1. single interstitial Bi atom in a-Mo$_{2}$C, relaxed from the largest voids, mean over sites: DFT (r2SCAN) (remark: a learned potential made the glass) Q$_{B}$(Bi), relaxed site -0.17 e, Bader volume of Bi at rest 21.5 Å^3, atomic magnetic moment of Bi at a local energy minimum 0 Bohr magnetons, equilibrium distance between Bi and the closest atom 2.62 Å
2. an extra Bi atom in amorphous Ti47N33O20, relaxed from the largest voids, mean over sites: DFT (r2SCAN) (remark: a learned potential made the glass) Q$_{B}$(Bi), relaxed site -0.90 e, Bader volume of Bi at rest 32.1 Å^3, atomic magnetic moment of Bi at a local energy minimum 0 Bohr magnetons, equilibrium distance between Bi and the closest atom 2.74 Å
3. niobium diboride [P6/mmm], Bi diffusing by the vacancy mechanism, on Nb's site, paired with a vacancy of Nb: DFT (r2SCAN) Bader atomic charge of bismuth in the transition-state configuration 1.07 e, Bi magnetic moment at the saddle point 0 Bohr magnetons, V$_{rel}$ (saddle point) 14.3 Å^3, shortest Bi-B interatomic distance at the saddle point 2.40 Å, shortest Bi-Nb interatomic distance at the saddle point 3.00 Å